Simulation summary

cesium hexabromoplatinate(IV) (Cs$_{2}$PtBr$_{6}$), slab model of the (110) surface, around 8 angstroms thick, outermost bromine swapped out for fluorine; HSE; ionization potential: 6.80 eV
CdIn2Se4 in Aem2; GGA-PBEsol; cell volume per atom: 28.2 Å3/atom
ordered In$_{0.5}$Ga$_{0.5}$P$_{0.5}$As$_{0.5}$ in P3m1, Si$_\text{As}$ center (next to 1 Ga and 3 In), on 1 of 8 sublattice sites; GGA-PBEsol (remark: doubtful: the moment doesn't fit the electron count, so bands are partly filled on this k-mesh); net spin magnetic moment per cell: 0.557 μB; largest local magnetic moment (spin contribution): 0.072 μB
Ni$_{2}$Cu$_{3}$Al$_{5}$ in Cm; r²SCAN; cell volume per atom: 13.2 Å3/atom